[harmonic transition-state theory on rev-vdW-DF2] step Ta(CH3)3Cl2* + H* → Ta(CH3)2Cl2* + CH4* on TaSi2(10-12) with Si termination (remark: this method missed its lab check on barriers; the surface itself rearranges): log10 of the backward rate constant in s⁻¹ (300 °C, per site at unit coverages) = -3.4
[transition-state theory on r2SCAN+rVV10] bare TiN(100) surface, reaction [C5H7O2]* + Ru(dmbd)(CO)3 → [C5H7O2]Ru(dmbd)(CO)2* + CO (Ru(dmbd)(CO)3 = tricarbonyl(2,3-dimethylbutadiene)ruthenium) at a full inhibitor layer of acetylacetone (enol) (bound by Hacac → C5H7O2* + ½ H2; 3.4 per nm²), 1.78 nm² cell, gas at 10 Pa (remark: not checked against measurements; from a constrained structure, not a true saddle; its electronic state is in doubt; with estimated vibrations): log10 of the prefactor of the reaction from the adsorbed state in s⁻¹ (250 °C) = 11.1, log10 of the rate constant of the reaction from the adsorbed state in s⁻¹ (250 °C) = -39.7
[rev-vdW-DF2 with HSE06 band edges] hexagonal cadmium selenide, selenium-site tin, with the pure elements as reservoirs (remark: not checked against measurements): formation energy with Fermi level in mid gap = 2.99 eV, most stable charge with Fermi level in mid gap = 2 e
[HSE06 + Boltzmann transport with a constant mean free path] Mo3Se4 (R-3), r2SCAN structure (remark: the same calculation in r2SCAN missed its lab check; this method found a gap on its coarse mesh, which may be false): apparent carrier density from the size of the mean Hall coefficient at 295 K = 0.236 ×10²² cm⁻³, Hall mobility at 295 K per nm of mean free path = 2.09 cm²/(V s)
[scalar-relativistic r2SCAN] isolated neutral S–Y atom pair, lowest electronic state found, relative to the separate atoms (remark: not checked against measurements): interaction energy (0.5 Å apart) = 1202.7 eV, interaction energy (0.6 Å apart) = 683.3 eV, interaction energy (0.7 Å apart) = 424.9 eV, interaction energy (0.8 Å apart) = 277.7 eV, interaction energy (0.9 Å apart) = 183.4 eV, interaction energy (1 Å apart) = 119.6 eV
[transition-state theory on rev-vdW-DF2//r2SCAN+rVV10] OH-terminated amorphous Ta2O5 (4.7 OH nm⁻²), reaction O-H* + Hf(NMe2)4 → O-Hf(NMe2)3* + HNMe2 (Hf(NMe2)4 = tetrakis(dimethylamido)hafnium) at a full inhibitor layer of butanethiol (bound by BuSH + OH* → C4H9S* + H2O; 3.1 per nm²), 1.27 nm² cell, gas at 10 Pa (remark: not checked against measurements; from a constrained structure, not a true saddle; one patch of a glass that a learned potential made; the slab has a lower form; with estimated vibrations): log10 of the net rate per site in s⁻¹, ignoring competing reactions (150 °C) = -4.9, log10 of the net rate per site in s⁻¹, ignoring competing reactions (250 °C) = -5.2, log10 of the net rate per site in s⁻¹, ignoring competing reactions (350 °C) = -5.5
[r2SCAN-D4//ωB97X-D3(BJ)] the gas-phase dissociative electron attachment e⁻ + SeO2(OH) → SeO2⁻ + OH (remark: not checked against measurements): thermochemical threshold energy at 0 K = -0.73 eV
[CCSD(T)//ωB97X-D3(BJ)] gas-phase dissociative ionization e⁻ + ScCl2(OMe) → ScCl(OMe)⁺ + Cl + 2 e⁻ (remark: not checked against measurements): thermochemical threshold energy at 0 K = 11.68 eV
[r²SCAN] amorphous 1:4:1 indium-gallium-zinc oxide, In atom (neighbours O at 2.09, 2.11, 2.13, 2.17 and 2.22 Å; nearest metal Ga at 3.08 Å; 2.53 Å from the defect) at an O vacancy (charge +1; the missing O was bonded to 1 In and 3 Ga; nearest metals Ga at 1.8 Å, Ga at 2.1 Å, Ga at 2.5 Å, In at 2.5 Å and Ga at 3.2 Å) (remark: a learned potential made the glass; this form is never the stable one in HSE06): net s spin on the atom (in its PAW sphere) = 0.001 electrons, net p spin on the atom (in its PAW sphere) = -0.001 electrons, net d spin on the atom (in its PAW sphere) = 0.000 electrons
[ωB97M-V//ωB97X-D3(BJ)] gaseous ZnCl(OiPr), name: chloro(isopropoxo)zinc: Zn 4s share of the extra electron's orbital in the relaxed anion = 57 %, Cl 3p share of the extra electron's orbital in the relaxed anion = 11 %, O 2p share of the extra electron's orbital in the relaxed anion = 7 %, share of the extra electron's orbital in the relaxed anion that lies outside the free atoms' occupied shells = 20 %, root-mean-square radius of the extra electron's orbital in the relaxed anion = 2.0 Å
[ωB97M-V//ωB97X-D3(BJ)] gas-phase dissociation TiCp(NH2) → TiCp + NH2 (remark: not checked against measurements; a ground state's spin is unsure): bond dissociation energy at 0 K = 4.27 eV
[ωB97M-V//ωB97X-D3(BJ)] gaseous MoCl2(NCMe), name: (acetonitrile)dichloromolybdenum (remark: a ground state's spin is unsure): change in the anion's energy on relaxing from the neutral's geometry = -0.44 eV
[RPBE//PBE0-D3(BJ)] the gas-phase reaction Zr(CH3O)(MeCp)2(CH3) → Zr(cyclo[C(CH2)CHCHCHCH])(MeCp)(CH3) + CH3OH (remark: not checked against measurements): reaction enthalpy at 298 K = 180.1 kJ/mol
[LAK + Boltzmann transport with a constant mean free path] platinum(II,IV) oxide (Pt3O4) (#223), r2SCAN structure (remark: the same calculation in r2SCAN missed its lab check): ordinary weak-field Hall coefficient at 295 K (negative if electron-like) = 1.09 ×10⁻¹⁰ m³/C
[HSE06 on r2SCAN geometries] InGaZnO4 (amorphous, quench rate = 270 K/ps), Zn atom (bonded to 4 O; 3.12 Å from the defect) at an O vacancy (charge +2; the missing O was bonded to 1 In, 1 Ga and 1 Zn; nearest metals Ga at 1.7 Å, Zn at 2.4 Å, In at 2.9 Å, Zn at 3.1 Å and In at 3.6 Å) (remark: such values missed their lab check; a learned potential made the glass; the structure isn't a minimum in HSE06): quadrupole coupling C_Q of ⁶⁷Zn = 20.9 MHz
[DFT-LDA] polar o-HfO2 with 6.25% of the cations replaced by Al and 1.56% of the O sites left vacant as compensation, (001) film at -1% biaxial strain, one quasi-random Hf30Al2O63 cell, uniform polarization reversal through the tetragonal structure (remark: not checked against measurements; the tetragonal structure is distorted): switching barrier = 68.1 meV per formula unit, energy of the reversed state relative to the start, with the dopants left in place = 39.5 meV per formula unit, spontaneous polarization (half the charge switched along c) = 51.8 μC/cm²
[transition-state theory on rev-vdW-DF2//r2SCAN+rVV10] bare Ru(0001), reaction C5H7O2* + H2O → Hacac + OH* at a full inhibitor layer of acetylacetone (enol) (bound by Hacac → C5H7O2* + ½ H2; 2.5 per nm²), 1.57 nm² cell, gas at 10 Pa (remark: r2SCAN+rVV10 missed its lab check on layers' densities and losses): Arrhenius activation energy of desorption of the gaseous product (250 °C) = 1.00 eV, log10 of the rate constant of desorption of the gaseous product in s⁻¹ (250 °C) = 10.2
[r2SCAN+rVV10] AlN(10-10) surface with every top-layer Al capped by one NH2 and every top-layer N capped by one H, reaction N-AlEt2* + NH3 + NH3 → N-AlEt(NH2)* + C2H6 + NH3 (co-reactant's ligand exchange; following N-H* + AlEt3 → N-AlEt2* + C2H6; the grafted Al is bonded to one N and one NH2 of the surface), 0.93 nm² cell: H-N distance at the transition state (a bond that the reaction forms) = 1.05 Å, H-C distance at the transition state (a bond that the reaction forms) = 1.60 Å, Al-N distance at the transition state (a bond that the reaction forms) = 1.89 Å, N-H distance at the transition state (a bond that the reaction breaks, shorter of two) = 1.18 Å, N-H distance at the transition state (a bond that the reaction breaks, longer of two) = 1.83 Å, Al-C distance at the transition state (a bond that the reaction breaks) = 2.33 Å
[r²SCAN] SiGe (F-43m) with a substitutional phosphorus concentration of 1.5×10²¹ cm⁻³ (6.25% of the germanium sublattice), ordered alloy, periodic array of neutral dopants, at the undoped r2SCAN lattice, no spin-orbit coupling (remark: the same calculation in HSE06 missed its lab check): calculated change in the band gap (undoped host with as many electrons in jellium) = -0.017 eV
[r2SCAN+rVV10] layered hexagonal (held flat) Al0.75Sc0.25N with B on 8.33% of the cation sites, clamped to the wurtzite phase's (0001) plane at +3% biaxial strain, one quasi-random Al32Sc12B4N48 cell: effective coordination number of N = 3.5, mean bond length of N = 1.875 Å
[binary-encounter-Bethe (BEB) theory on Hartree-Fock orbitals with an ωB97M-V threshold] gaseous Ge(OH)(OiPr), name: hydroxo(isopropoxo)germanium (remark: not checked against measurements): peak total electron-impact ionization cross section = 13.9 Å², electron energy at the peak of the ionization cross section = 80 eV
[rev-vdW-DF2] an adlayer of CH3 on W(110), 1.14 nm² cell: work function (0.9 per nm²) = 4.70 eV, mean Bader charge per adsorbate (0.9 per nm²) = -0.52 e, work function (3.5 per nm²) = 3.90 eV, mean Bader charge per adsorbate (3.5 per nm²) = -0.55 e, work function (5.3 per nm²) = 3.49 eV, mean Bader charge per adsorbate (5.3 per nm²) = -0.56 e
[a collision-limit estimate on r2SCAN-D4//PBE0-D3(BJ) with Lindemann falloff] the gas-phase reaction SiH3OCH3 → SiH3O + CH3 (remark: not checked against measurements): log10 of an upper bound on the rate constant in s⁻¹ (300 °C, in 100 Pa of N2) = -14.3
[B2GP-PLYP-D3(BJ)//ωB97X-D3(BJ)] gas-phase ion-pair dissociation e⁻ + HCOCl → HCO⁺ + Cl⁻ + e⁻ (remark: not checked against measurements): thermochemical threshold energy at 0 K = 8.10 eV
[optB88-vdW//rev-vdW-DF2] the reaction CNC(CH3)NCO* → CH3C(N)NC* + CO* on Ir(111) (remark: the same calculation in rev-vdW-DF2 missed its lab check): activation barrier from the adsorbed reactant = 0.64 eV
[transition-state theory on HSE06-D3(BJ)//r2SCAN+rVV10] bare NiO(100) surface, etch step CF4(g) → CF3 (on 1 Ni and 1 O) + F (on 1 Ni) (CF4 breaking its C-F bond), 1.38 nm² cell (remark: not checked against measurements; its electronic state is in doubt; no Hubbard U): log10 of the rate of crossing the barrier in s⁻¹ (from the gas at 1 Torr, per free site, 25 °C) = -52.6, log10 of the rate of crossing the barrier in s⁻¹ (from the gas at 1 Torr, per free site, 250 °C) = -28.6, log10 of the rate of crossing the barrier in s⁻¹ (from the gas at 1 Torr, per free site, 600 °C) = -15.6, log10 of the rate constant of crossing the barrier in s⁻¹ (from the adsorbed state, 25 °C) = -45.0, log10 of the rate constant of crossing the barrier in s⁻¹ (from the adsorbed state, 250 °C) = -20.1
[HSE] γ-indium monoselenide, interstitial sodium atom: distance from the Na atom to its nearest neighbour, Se (charge +1) = 2.84 Å
[RPBE] nickel disilicide (NiSi2) (#225), silicon-site gallium (remark: not checked against measurements): relaxation volume = 1.7 Å³, slope of the formation energy with tensile biaxial strain in the (001) plane = -8 meV/%, slope of the formation energy with tensile strain under uniaxial stress along [100] = -2 meV/%
[HSE06 on r2SCAN geometries] amorphous-phase In2O3, O atom (bonded to 4 In at 2.09 to 2.36 Å), defect-free, quenched sample 1 (remark: such values missed their lab check; a learned potential made the glass): quadrupole coupling C_Q of ¹⁷O = -2.15 MHz
[RPBE on r2SCAN+rVV10 geometries] W adatom on suspended graphene with a 5-7 tilt grain boundary (misorientation angle 21.8°) (remark: the same calculation in r2SCAN+rVV10 missed its lab check): binding energy (at its deepest site, against the free atom, positive if bound) = 0.62 eV, energy relative to the free atom (at the transition state for passing through) = 1.80 eV, energy relative to an adatom on the pristine sheet (at its deepest site) = -0.56 eV, energy relative to an adatom on the pristine sheet (at the transition state for passing through) = 1.85 eV
[one-shot HSE06 on r2SCAN+rVV10 orbitals and geometries] M-phase (P21/c) HfO2 (111) film with 5 layers of metal ions and vacuum on both sides, with 2 × (O replaced by 2 F) on each face per 49 Å² cell (remark: not checked against measurements; the k-mesh can miss a band edge): electron affinity (from the bulk band edge, mean of both faces) = 3.53 eV
[r2SCAN molecular dynamics] F-terminated Si(100)-(2×1) (one F per dimer atom), one impact of a neutral 5 eV Cl atom, incident along the normal, on a line that passes 1.31 Å from Si 2.5 Å below the top and 0.63 Å from Si 3.9 Å below the top, slab at 0 K, depths below the host's highest atom, negative above it (remark: the total energy wasn't well conserved; one trajectory, not a mean): gain in potential energy (at 1.3 fs) = -0.12 eV, gain in potential energy (at 13.2 fs) = -0.07 eV, gain in potential energy (at 25.3 fs) = 0.10 eV, gain in potential energy (at 37.6 fs) = 0.20 eV, gain in potential energy (at 50.1 fs) = -0.08 eV, gain in potential energy (at 62.2 fs) = -1.02 eV